Compound & Symmetry & System & Theory & Remark & ΔEf [eV] \\
\hline
SbTe2I & No. 51 & neutral missing iodine atom (v_I), 32-atom supercell, elemental reference states & r2SCAN+D3(BJ) & doubtful: it includes the strain energy of another functional's geometry & 1.88 \\